Computed values

Q: What does r2SCAN+U give for B16 Bi8 Fe7 La1 O48 in P-1 (remark: with spin-orbit coupling)?
A: The energy above competing phases is 31 meV/atom.

Q: What does r2SCAN give for Al2 S4 Sr1 in I422?
A: The volume is 23.6 Å³ per atom.

Task: estimate the r2SCAN result for Ni4 Si4 Ta3 (121) in Immm (NSP calculation).
Answer: surface energy 1.90 J/m²

Q: What does HSE06 give for Hf1 Mg1 O3 in R-3?
A: The calculated least direct gap is 6.80 eV and the density is 7.25 g/cm³.

Task: estimate the r2SCAN result for Ga5 La3 O12 in Ia-3d.
Answer: volume 12.7 Å³ per atom

Task: estimate the r2SCAN+rVV10 result for C1 F6 O2 Te1 (112) in P-1.
Answer: surface energy 0.11 J/m²

Task: estimate the r2SCAN+rVV10 result for Al1 I12 Li1 Zr6 in R-3.
Answer: energy of formation -0.97 eV per atom

Q: What does r2SCAN give for the (132) surface of AgCuSe in Cmcm?
A: The surface energy is 0.27 J/m².

Task: estimate the r2SCAN+rVV10 result for Sc3 Se6 Y1 in R3.
Answer: volume 25.1 Å³ per atom

Q: What does r2SCAN give for antifluorite Na2O?
A: The shear modulus is 35 GPa and the Young's modulus is 86 GPa.

Q: What does PBE0 give for C3 Tc2 Zr2 in C2/m?
A: The calculated band gap is 0.00 eV.

Experiment gives Cu2 Sn1 Te3 (phase not stated) a formation enthalpy of -118.7 kJ/mol (298 K, EMF).
Q: What does r2SCAN+rVV10 give for Cu2 Sn1 Te3 in Imm2?
A: The energy of formation is -0.15 eV per atom.

Q: What does r2SCAN+rVV10 give for Cs5 Pt1 Rb1 Te2 (140) in Amm2?
A: The surface energy is 0.30 J/m².

Q: What does r2SCAN give for Ag1 O4 S1 in P21/m?
A: The volume is 13.2 Å³ per atom.

Q: What does r2SCAN+rVV10 give for F1 O2 V1 (010) in P212121?
A: The ionization potential is 8.16 eV.

Q: What does r2SCAN give for Ca6 Mn1 O8 (100) in Fm-3m?
A: The surface energy is 0.75 J/m².